With PBEsol, we obtain for Al$_3$PAsSb (space group P3m1) (remark: doubtful) an ε$_∞$ (isotropic average) of 10.18 and an isotropically averaged refractive index n(λ → ∞) of 3.191.
With PBEsol, we obtain for LaYAl$_2$O$_6$ (space group P$\bar{3}$m1) an electron effective mass m* of 0.40 m_0.
Calculations on ordered SrHf$_{0.5}$Ti$_{0.5}$O$_3$ (space group P4/mmm) with AM05 (remark: doubtful) yield a directional harmonic mean hole mass ⟨1/m$_h$*⟩⁻¹ of 1.355 m_0.
Calculations on ordered Ge$_{0.875}$Si$_{0.125}$ (space group P3m1) with PBE yield a volume per atom of 23 A^3/atom.
Experiment gives Ta2O5 (phase not stated) a band gap of 3.9 eV. With PBEsol, we obtain for Ta$_2$O$_5$ (tantalum pentoxide) (space group Pmmn) a computed bandgap energy of 2.1 eV.
Calculations on ordered PbZr$_{0.5}$Hf$_{0.5}$O$_3$ (space group P4mm) with HSE06 yield a computed bandgap energy of 3.3 eV.
With PBEsol, we obtain for ScInNb$_2$O$_8$ (space group P2) a computed bandgap energy of 3.3 eV.
With PBEsol, we obtain for SrZrO3 (space group Imma) (+3.6% shear strain between [010] and [001]) an average nearest-neighbor distance of 2.163 Å, a shortest Zr–neighbor distance in the first coordination shell of 2.083 Å and a longest Zr–neighbour distance in the first coordination sphere of 2.098 Å.